Computed values

| crystal | symmetry | system | method | remark | result |
|---|---|---|---|---|---|
| reaction [SbCl2(OH)2]⁻ + Cl⁻ + H⁺ ⇌ [SbCl3(OH)]⁻ + H2O in aqueous solution | - | - | DLPNO-CCSD(T)/CBS//B3LYP-D4 plus ωB97M-V/SMD solvation with no outer waters and a literature proton hydration energy | not checked against measurements, and ωB97M-V/SMD's mean absolute error on binding constants is 8.1 log units | log10 equilibrium constant (25 °C) 9.4 |
| carbon | #227 | substitutional B, charge -1 | HSE06 hybrid DFT | - | B-C bond length (4 nearest C atoms) 1.57 Å; longitudinal force constant Φ_L(B–C) for the 4 C atoms nearest to B 17.2 eV/Å² |
| CH3C(CH)NH2(ads) on Co(0001) | - | - | r²SCAN+rVV10//rev-vdW-DF2 | the same calculation in rev-vdW-DF2 missed its lab check | formation energy w.r.t. CH4(g) + NH3(g) + H2(g) 2.49 eV |
| a-SiO2 slab with 4.1 surface OH per nm² | - | reaction O-H* + HfCp(NMe2)3 → O-Hf(C5H5)(NMe2)2* + HNMe2 (HfCp(NMe2)3 = (cyclopentadienyl)tris(dimethylamido)hafnium) at a full inhibitor layer of pivalic acid (bound by tBuCOOH + OH* → C5H9O2* + H2O; 2.8 per nm²), 1.45 nm² cell, gas at 10 Pa | transition-state theory on optB88-vdW//r²SCAN+rVV10 | not checked against measurements; a spectator ligand has slipped on or left its metal; one patch of a glass that a learned potential made; the slab has a lower form; with estimated vibrations | log10 of net reaction events per site per second at 150 °C, disregarding competing reactions -8.9; log10 of net reaction events per site per second at 250 °C, disregarding competing reactions -8.4; log10 of net reaction events per site per second at 350 °C, disregarding competing reactions -8.0 |
| indium gallium zinc oxide | #160 | Zr substituting for Zn, ordered model, charge +2, no free-carrier scattering, averaged over directions | PBEsol (partly with r²SCAN force constants) + T-matrix and Boltzmann transport | the same calculation in r2SCAN missed its lab check on dopants that give free carriers; the defect's scattering is probably a little low; the real, disordered material conducts heat much less well | number density of defects degrading the 300 K lattice thermal conductivity by 10% 8.6e+19 cm⁻³ |
| aqueous cleavage of the Si-O bond of Si(CH3)3-OSi(OH)3 (a cluster model of a silylated oxide or low-k film) by F⁻ | - | 3 further explicit waters, etchant at 1 mol/L, associative path | PBE0-D3(BJ)/SMD//B3LYP-D4 | this method missed its lab check; the change with temperature is unreliable | decadic logarithm of the Eyring–Polanyi rate per bond in s⁻¹ at 80 °C with etchant at 1 mol dm⁻³ -3.5 |
| Y2O3(111) (bixbyite, fluorinated, 3.1 bridging F/nm²) | - | etch step HBr(g) → Br (on 3 Y) + H (on 1 O) (HBr splitting its H-Br bond, starting over Y and O), 1.94 nm² cell | r²SCAN+rVV10 | not checked against measurements; no saddle was found | ΔE‡ relative to the initial state of the path 0.00 eV |
| glassy Si2N2O | - | reaction Si-O + H2O → Si-OH + H-O of one molecule with one Si-O bond, at one 1.64 Å bond picked as typical, with the attacked Si bonded to 1 O and 3 N, and the leaving O to 2 Si at an angle of 128° to the bond, before the molecule comes | r²SCAN+rVV10 | a learned potential made the glass | Bader charge on the attacked Si atom 3.13 e; partial charge (Bader) on the leaving O -1.64 e |
| formation of RuH(CH3)(CO)4 from Ru(CO)4 and CH4 by gas-phase oxidative addition | - | - | ωB97X-D3(BJ) | - | Hirshfeld atomic charge on ruthenium in reactant 1 0.13 e; r(C-H) for the reacting bond of reactant 2 1.10 Å; C-H Mayer BO (reacting bond, reactant 2) 1.00; Hirshfeld charge of the carbon atom in the second reactant -0.17 e |
| an isolated pair of neutral Rb and Os atoms | - | lowest electronic state found, head-on collision, by centre-of-mass energy | scalar-relativistic MP2 | not checked against measurements; lacks spin-orbit coupling, which matters here | closest-approach distance at 10 eV 1.674 Å; closest-approach distance at 30 eV 1.449 Å; closest-approach distance at 100 eV 1.180 Å |
| the reaction IrH(PF3)4* → IrH(PF3)3* + PF3* on Al/Ir-terminated IrAl(110) | - | - | rev-vdW-DF2 | this method puts whole depositions too far uphill | energy change of the surface reaction, each species adsorbed on its own -3.25 eV |
| adsorbed Ta(CO)3 on ε-TaN(10-11) (N termination) | - | - | rev-vdW-DF2 | this method missed its lab check | formation energy (reference phases: Ta(s), CH4(g), H2O(g), H2(g)) 2.13 eV |
| Cu with native oxide, represented by Cu2O(100) bearing 5.6 bridging OH/nm², compared to a-SiO2 bearing 4.1 OH/nm² | - | initial uptake of tricarbonyl(trimethylenemethane)ruthenium after the inhibitor butanethiol (100 Pa; a full layer wherever it stays), precursor at 10 Pa | transition-state theory on rev-vdW-DF2//r²SCAN+rVV10 (no better than guessing on published processes) | this method missed its lab check on sticking probabilities; first steps on ideal surfaces, not a film's selectivity; one patch of a glass that a learned potential made; the limits are for a further step that takes 1 s or no time; the reference surface relaxed to a lower form; the slab has a lower form; this approach missed its lab check on selectivity; uptake on oxidised Cu may be too low | lower bound on log₁₀(r_Cu,ox/r_SiO2) for oxidized Cu at 250 °C -57.0; lower bound on log₁₀(r_Cu,ox/r_SiO2) for oxidized Cu at 350 °C -47.7; upper limit of the base-10 logarithm of the uptake rate on oxidised copper relative to SiO2 at 250 °C -54.7; upper limit of the base-10 logarithm of the uptake rate on oxidised copper relative to SiO2 at 350 °C -43.7 |
| bare GaAs(110) surface | - | surface As atom (bonded to 3 Ga, and to Mo of the adsorbate; 0.3 Å below the adsorbate-free surface's top heavy atom) beside intact adsorbed MoO2Cl2, coverage 0.74 per nm² | r²SCAN ΔSCF on r²SCAN+rVV10 geometries | its lab check passed, but had no case like this; its calibration, in a metal, may not carry over | As 3d5/2 core-level binding energy (CLBE, from the surface's pre-adsorption vacuum level, aligned to one measured peak) 45.97 eV |
| monoclinic P21/c phase of Hf0.5Zr0.5O2 with 6.25 cat.% Y, a compensating O-vacancy site fraction of 1.56% and an uncompensated one of 1.56% | - | stress-free, one quasi-random Hf15Zr15Y2O62 cell | r2SCAN meta-GGA | not checked against measurements | ΔE relative to the polar Pca2_1 phase -37.6 meV per formula unit |
| aluminum nitride | #186 | wurtzite structure, in shear on (0001) along [2-1-10], other stresses relaxed | r2SCAN meta-GGA | not checked against measurements | engineering shear strain γ_m corresponding to the stress maximum 26.1 % |